{"formula": "Mn2IrS4", "sg": "P4122", "xc": "r²SCAN", "electron effective mass [m_e]": 1.90}
{"formula": "C18H19NO2", "sg": "P-1", "xc": "r2SCAN+rVV10", "electron effective mass [m_e]": 14.00}
{"formula": "MnSe3O9", "sg": "Cc", "xc": "r2SCAN+U", "electron effective mass [m_e]": 6.30}
{"formula": "K2MgZr2S6", "sg": "C2/m", "xc": "r2SCAN+rVV10", "electron effective mass [m_e]": 0.93}
{"formula": "C16H14Cl2O3", "sg": "P21", "xc": "r2SCAN+rVV10", "electron effective mass [m_e]": 8.20}
{"formula": "CaNp2Cl8", "sg": "C2/m", "xc": "r2SCAN+rVV10", "electron effective mass [m_e]": 38.00}
{"formula": "Rb3KNp2Se6", "sg": "C2/m", "xc": "r2SCAN+rVV10", "electron effective mass [m_e]": 19.00}
{"formula": "NiGa(BO3)2", "sg": "P-1", "xc": "r2SCAN+U", "electron effective mass [m_e]": 2.20}